low-density non-crystalline InGaZnO4 (mass density 5.53 g/cm³), O vacancy holding one H (charge 0; as H on metal; the missing O was bonded to 1 In and 2 Ga; nearest metals Ga at 1.7 Å, In at 2.3 Å, Ga at 2.5 Å, Ga at 3.5 Å and Zn at 3.6 Å) / HSE06 (remark: not checked against measurements; a learned potential made the glass; it may ionize in a larger cell) / energy relative to the mean of the two neighbouring charge states (positive if this form is never stable): 0.88 eV